DFT results

In3GaAs3Sb in P1, Ga-site Al, 1-in-4 replacement; HSE; calculated highest occupied to lowest unoccupied eigenvalue gap: 0.155 eV
Y2C3N6 in C2/m, Sm substituting for Y, 1 in 6; RS-DDH; calculated highest occupied to lowest unoccupied eigenvalue gap: 2.955 eV; total spin moment m_s of the cell: 5 μB; maximum local spin moment: 4.925 μB
Ba5Nb4O15 in P-3m1, Al substituting for Nb (3-fold site), 1 in 4; HSE; calculated highest occupied to lowest unoccupied eigenvalue gap: 1.742 eV; total spin moment m_s of the cell: 2 μB; maximum local spin moment: 0.607 μB
tetragonal SrHfO3 in I4/mcm, Sb substituting for Hf, 1 in 6; HSE; calculated highest occupied to lowest unoccupied eigenvalue gap: 0.000 eV
Ti3InN in Pm-3m, Ti-site Y, 1-in-24 replacement; r²SCAN (remark: doubtful: the moment doesn't fit the electron count, so bands are partly filled on this k-mesh); calculated highest occupied to lowest unoccupied eigenvalue gap: 0.000 eV
lead titanate (PbTiO3) in P21/m, neutral vacancy on the O sublattice (2-fold site), periodic cell with 30 atoms; TPSSh; calculated highest occupied to lowest unoccupied eigenvalue gap: 1.878 eV
beta-strontium orthosilicate, Si-site Ru, 1-in-4 replacement; B3LYP; calculated highest occupied to lowest unoccupied eigenvalue gap: 2.992 eV
Cs2BaCd2Se4 in C2/m, Se-site Sb (3-fold site), 1-in-12 replacement; DSH; calculated highest occupied to lowest unoccupied eigenvalue gap: 1.579 eV; total spin moment m_s of the cell: 1 μB; maximum local spin moment: 0.488 μB
GeSi2 in Pmna, Si-site B (next to 4 Si), 1-in-16 replacement; HSE (remark: doubtful); calculated highest occupied to lowest unoccupied eigenvalue gap: 0.000 eV
In2GaAlP4 in P3m1, neutral Al interstitial, 32-atom cell; DFT-LDA; calculated highest occupied to lowest unoccupied eigenvalue gap: 0.000 eV
Cu2HfTe3 in P-1, Cu-site Zn (next to 1 Cu, 2 Hf and 4 Te), 1-in-8 replacement; GGA-PBEsol; calculated highest occupied to lowest unoccupied eigenvalue gap: 0.000 eV
calcium orthostannate (Ca2SnO4) in Imma, Sn-site vanadium, 1-in-4 replacement; GGA-PBEsol; calculated highest occupied to lowest unoccupied eigenvalue gap: 0.562 eV
zinc-blende ZnSe in F-43m, C substituting for Se, 6.25% C; HSE; calculated highest occupied to lowest unoccupied eigenvalue gap: 0.000 eV
Cd5ZnS4Te2 in P3m1, Te-site P (site 2 of 2), 1-in-8 replacement; M05; calculated highest occupied to lowest unoccupied eigenvalue gap: 0.000 eV
ordered Cd0.625Hg0.375Te in Cm, Hg-site Ga (site 3 of 3), 1-in-9 replacement; HSE; calculated highest occupied to lowest unoccupied eigenvalue gap: 0.000 eV
HfSeH2 in R3m, neutral H vacancy (site 1 of 2), 32-atom cell; HSE; calculated highest occupied to lowest unoccupied eigenvalue gap: 0.000 eV